Task: estimate the revPBE result for BaSrSbVO6 [Pm] (remark: doubtful: the cell and its end members may not have kept one structure).
Answer: energy of mixing ΔE_mix (reference states: Ba2SbVO6 and Sr2SbVO6, both in space group Pm) 8.526 meV/atom